DFT results

Au₂Cu₃InSn₆ [Cm], neutral missing copper atom (v_Cu) (next to 1 Au, 1 Cu and 6 Sn), 36-atom cell, chemical potentials of the pure elements; HSE06 (remark: doubtful: it includes the strain energy of another functional's geometry); ΔEf: 0.39 eV
CaAg2S2 [P-3m1], (10-11) surface, 9.5 Å film; HSE06; conduction band minimum below the vacuum level: 3.13 eV
Zr₂TiCu(110) surface [P4/mmm], film 8.7 angstroms in thickness; HSE06; density of states N(E) averaged over approximately EF ± 0.2 eV: 0.827 states/eV per atom
stannite Cu₂CdSiTe₄, manganese dopant on a copper site (Mn_Cu), 1-in-8 replacement; r2SCAN; cell parameter a: 6.187 Å; unit-cell parameter c: 11.92 Å; mean dopant–neighbour distance over the 4 closest atoms: 2.690 Å; relative change in mean atomic volume: 1.789 %
TaNb2 [I4/mmm], (001) surface, 4.9 Å film; HISS+SOC; workfunction: 3.51 eV
ordered Cd₂Sn₂.₅Ge₀.₅O₈ [P1̄], neutral native germanium interstitial (Geᵢ), 26-atom cell, chemical potentials of the pure elements; PBEsol; ΔEf: 0.61 eV
ScSbO₄ [C2/c], nitrogen dopant on an oxygen site (N_O) (next to 2 Sb and 1 Sc), 1-in-16 replacement; r2SCAN; substitutional energy: 4.81 eV
CoAg₃Cu₂ [C2/m]; PBEsol; enthalpy of formation: 0.22 eV atom⁻¹
Ta₂WVS₈ [P3m1]; PBEsol+DMFT; largest persistent d-electron local moment in the paramagnet: 0.601 Bohr magnetons; maximum instantaneous local moment of a d shell: 1.852 Bohr magnetons
Ti₅V₇(101̄0) surface [P3̄m1], film 4.3 angstroms in thickness; PBEsol; density of states N(E) averaged over approximately EF ± 0.2 eV: 1.687 states/eV per atom
VNbO₄(001) surface [I4₁/a], film 10.1 angstroms in thickness; PBEsol+DMFT; computed E_gap: 1.11 eV
MgHg₂STeSe [Cm]; r2SCAN-L; V/N: 29.2 Å³/atom
OsSbTe [P2₁/c]; HSE06; computed largest Eg near the Fermi energy: 1.463 eV; computed gap between the highest occupied and lowest unoccupied levels: 1.463 eV
PtNi₅(110) surface [P4/mmm], film 3.6 angstroms in thickness; PBEsol; magnetic moment: 0.67 μB/atom
Pd₃In [Pm3̄m], iron dopant on a palladium site (Fe_Pd), 1-in-24 replacement; HSE06; density of states N(E) averaged over approximately EF ± 0.4 eV: 0.359 states/eV per atom; spin polarisation near the Fermi level: -5.19 %; total magnetization of the cell: 4.155 Bohr magnetons; largest atomic spin magnetic moment: 3.639 Bohr magnetons
CsCl-type IrAl, palladium dopant on an aluminum site (Pd_Al), 1-in-16 replacement; HSE06; substitutional energy: 2.38 eV